Computed values

BaNiGa (space group P-6m2) by PBEsol+DMFT → largest lasting magnetic moment of any d shell in the paramagnetic regime 0.074 μB, max. d-shell μ<sub>inst</sub> 0.963 μB, QP mass enhancement 1.156
MgMnSi (space group P4/nmm) by PBEsol+DMFT → largest lasting magnetic moment of any d shell in the paramagnetic regime 2.040 μB, max. d-shell μ<sub>inst</sub> 2.661 μB
TiS<sub>3</sub> (space group P2<sub>1</sub>/m) by PBEsol+DMFT → largest lasting magnetic moment of any d shell in the paramagnetic regime 0.019 μB, max. d-shell μ<sub>inst</sub> 1.484 μB
Zr3TiN (space group Pm-3m) by PBEsol+DMFT → largest lasting magnetic moment of any d shell in the paramagnetic regime 0.437 μB, max. d-shell μ<sub>inst</sub> 1.694 μB, QP mass enhancement 1.216
VWN (space group Imma) by PBEsol+DMFT → largest lasting magnetic moment of any d shell in the paramagnetic regime 0.174 μB, max. d-shell μ<sub>inst</sub> 1.804 μB, QP mass enhancement 1.222
Co6CuRuAl4 (space group I4mm) by PBEsol+DMFT → largest lasting magnetic moment of any d shell in the paramagnetic regime 0.640 μB, max. d-shell μ<sub>inst</sub> 1.491 μB, QP mass enhancement 2.109
TiPtSSe<sub>3</sub> (space group Pm) by PBEsol+DMFT → largest lasting magnetic moment of any d shell in the paramagnetic regime 0.000 μB, max. d-shell μ<sub>inst</sub> 1.480 μB
Cu<sub>3</sub>NCl<sub>2</sub>I (space group Pm) by PBEsol+DMFT → largest lasting magnetic moment of any d shell in the paramagnetic regime 0.021 μB, max. d-shell μ<sub>inst</sub> 0.530 μB, QP mass enhancement 1.009
V<sub>8</sub>N (space group Fm-3m) by PBEsol+DMFT → largest lasting magnetic moment of any d shell in the paramagnetic regime 0.459 μB, max. d-shell μ<sub>inst</sub> 1.999 μB, QP mass enhancement 1.430
Sc<sub>2</sub>TiGa (space group P4/mmm), keeping the Sc<sub>2</sub>HfGa lattice by PBEsol+DMFT → largest lasting magnetic moment of any d shell in the paramagnetic regime 0.354 μB, max. d-shell μ<sub>inst</sub> 1.725 μB, QP mass enhancement 1.152
V<sub>7</sub>Pt (space group Im-3m) by PBEsol+DMFT → largest lasting magnetic moment of any d shell in the paramagnetic regime 0.217 μB, max. d-shell μ<sub>inst</sub> 1.912 μB, QP mass enhancement 1.300
Ti4Al3 (space group P6/mmm), +1.5% shear strain between [1-100] and [0001] by PBEsol+DMFT → largest lasting magnetic moment of any d shell in the paramagnetic regime 0.131 μB, max. d-shell μ<sub>inst</sub> 1.655 μB, QP mass enhancement 1.192
W2AgRh (space group Pmm2) by PBEsol+DMFT → largest lasting magnetic moment of any d shell in the paramagnetic regime 0.045 μB, max. d-shell μ<sub>inst</sub> 1.264 μB, QP mass enhancement 1.027
Pd<sub>2</sub>Cl<sub>3</sub>F<sub>5</sub> (space group Cm) by PBEsol+DMFT → largest lasting magnetic moment of any d shell in the paramagnetic regime 0.041 μB, max. d-shell μ<sub>inst</sub> 1.103 μB
NaMoAl<sub>2</sub>F<sub>6</sub> (space group Fm-3m) by PBEsol+DMFT → largest lasting magnetic moment of any d shell in the paramagnetic regime 2.847 μB, max. d-shell μ<sub>inst</sub> 2.947 μB
LiLaCoAl2 (space group P4/mmm) by PBEsol+DMFT → largest lasting magnetic moment of any d shell in the paramagnetic regime 0.176 μB, max. d-shell μ<sub>inst</sub> 1.317 μB, QP mass enhancement 1.200
BaTaRuAs2 (space group I-4m2) by PBEsol+DMFT → largest lasting magnetic moment of any d shell in the paramagnetic regime 0.141 μB, max. d-shell μ<sub>inst</sub> 1.517 μB, QP mass enhancement 1.099
Pd<sub>2</sub>Au<sub>7</sub> (space group P-31m) by PBEsol+DMFT → largest lasting magnetic moment of any d shell in the paramagnetic regime 0.018 μB, max. d-shell μ<sub>inst</sub> 0.607 μB, QP mass enhancement 1.015
TiV<sub>2</sub>Co<sub>6</sub>Sn<sub>3</sub> (space group Immm) by PBEsol+DMFT → largest lasting magnetic moment of any d shell in the paramagnetic regime 0.708 μB, max. d-shell μ<sub>inst</sub> 1.984 μB, QP mass enhancement 2.118
Gd2MnNi2 (space group Immm) by PBEsol+DMFT → largest lasting magnetic moment of any d shell in the paramagnetic regime 3.184 μB, max. d-shell μ<sub>inst</sub> 3.407 μB
MnTeF (space group P3m1) by PBEsol+DMFT (remark: not the ground state) → largest lasting magnetic moment of any d shell in the paramagnetic regime 4.786 μB, max. d-shell μ<sub>inst</sub> 4.810 μB
AlB2-type TiB2 (space group P6/mmm), -1.5% uniaxial strain along [11-20] by PBEsol+DMFT → largest lasting magnetic moment of any d shell in the paramagnetic regime 0.049 μB, max. d-shell μ<sub>inst</sub> 1.553 μB, QP mass enhancement 1.086
Fe<sub>3</sub>PbGe<sub>2</sub> (space group P-6m2), keeping the Fe<sub>3</sub>Sn<sub>2</sub>Pb lattice by PBEsol+DMFT → largest lasting magnetic moment of any d shell in the paramagnetic regime 2.015 μB, max. d-shell μ<sub>inst</sub> 2.459 μB
Mg2Co3Ga (space group R-3m), +1% biaxial strain in the (0001) plane by PBEsol+DMFT → largest lasting magnetic moment of any d shell in the paramagnetic regime 0.737 μB, max. d-shell μ<sub>inst</sub> 1.514 μB, QP mass enhancement 2.448